Simulation summary

HSEsol gives In₄Se₃ (Pnnm) a volume of 27 Å³/atom.

r2SCAN+rVV10 gives a (0001)-oriented rhombohedral SnCdO₃ surface an ionization energy of 6.5 eV.